* Sc2Hf3ZrN6 (C2/m): r2SCAN shear modulus 182 GPa, Young's modulus 440 GPa, Poisson ratio 0.21, density 9.57 g/cm³, hydrostatic bulk modulus 254 GPa, universal anisotropy index 0.08
* Al₅LaPt (No. 123): r2SCAN shear modulus 62.0 GPa, Young's modulus 152 GPa, Poisson ratio 0.22, density 5.71 g/cm³, hydrostatic bulk modulus 91.6 GPa, universal anisotropy index 0.20